DFT results

Al7N2P5 (space group #160)
functional: OFR2
orientationally averaged effective hole mass (harmonic average): 0.441 mₑ